Simulation summary

| formula | space group | case | functional | result |
|---|---|---|---|---|
| LaAlTeO6 | P312 | temperature: 300 | r2SCAN | c-axis phonon thermal conductivity κph at room temperature (Boltzmann transport equation, r²SCAN meta-GGA) 7.14 W/mK |
| MgAlAsSe | Pmn2_1 | temperature: 300 | r²SCAN+rVV10 | c-axis phonon thermal conductivity κph at room temperature (Boltzmann transport equation, r²SCAN meta-GGA) 21.69 W/mK |
| cesium aluminate (CsAlO2) | Cmce | temperature: 300 | r2SCAN | c-axis phonon thermal conductivity κph at room temperature (Boltzmann transport equation, r²SCAN meta-GGA) 4.60 W/mK |
| ordered Ba3V2Se0.5S7.5 | R3c | temperature: 300 | r2SCAN | c-axis phonon thermal conductivity κph at room temperature (Boltzmann transport equation, r²SCAN meta-GGA) 0.30 W/mK |
| ordered Sn0.5Ge0.5Se | P2_1/c | temperature: 300 | r²SCAN+rVV10 | c-axis phonon thermal conductivity κph at room temperature (Boltzmann transport equation, r²SCAN meta-GGA) 1.93 W/mK |
| InGeTaO6 | P42nm | temperature: 300 | r2SCAN | c-axis phonon thermal conductivity κph at room temperature (Boltzmann transport equation, r²SCAN meta-GGA) 12.72 W/mK |
| B2OS2 | Cmc2_1 | temperature: 300, grain: 20 | r2SCAN | c-axis phonon thermal conductivity κph at room temperature (Boltzmann transport equation, r²SCAN meta-GGA) 35.61 W/mK |
| AlHf6O9N3 | R3 | temperature: 300 | r2SCAN | c-axis phonon thermal conductivity κph at room temperature (Boltzmann transport equation, r²SCAN meta-GGA) 5.13 W/mK |
| platinum(II) iodide (PtI2) | Pnnm | temperature: 300 | r²SCAN+rVV10 | c-axis phonon thermal conductivity κph at room temperature (Boltzmann transport equation, r²SCAN meta-GGA) 5.71 W/mK |
| RuOsBe2Ge2 | P4mm | temperature: 300 | r2SCAN | c-axis phonon thermal conductivity κph at room temperature (Boltzmann transport equation, r²SCAN meta-GGA) 14.36 W/mK; r2SCAN isotope effect P = (κ_pure − κ_nat)/κ_nat on the lattice thermal conductivity at room temperature 15.1 % |
| cristobalite-type boron arsenate | - | temperature: 300, grain: 20 | r2SCAN | c-axis phonon thermal conductivity κph at room temperature (Boltzmann transport equation, r²SCAN meta-GGA) 37.00 W/mK |
| sulvanite-type copper tantalum telluride | - | temperature: 300 | r²SCAN+rVV10 | c-axis phonon thermal conductivity κph at room temperature (Boltzmann transport equation, r²SCAN meta-GGA) 5.06 W/mK |
| ZnInPS | R3m | temperature: 300, grain: 20 | r²SCAN+rVV10 | c-axis phonon thermal conductivity κph at room temperature (Boltzmann transport equation, r²SCAN meta-GGA) 16.90 W/mK |
| ordered CdSe1.5S0.5 | P2_1 | temperature: 300 | r²SCAN+rVV10 | c-axis phonon thermal conductivity κph at room temperature (Boltzmann transport equation, r²SCAN meta-GGA) 1.65 W/mK |
| CsSnBi | C2221 | temperature: 300 | r2SCAN | c-axis phonon thermal conductivity κph at room temperature (Boltzmann transport equation, r²SCAN meta-GGA) 0.25 W/mK |
| scandium aluminate (ScAlO3) | P6_3cm | temperature: 300 | r2SCAN | c-axis phonon thermal conductivity κph at room temperature (Boltzmann transport equation, r²SCAN meta-GGA) 17.99 W/mK |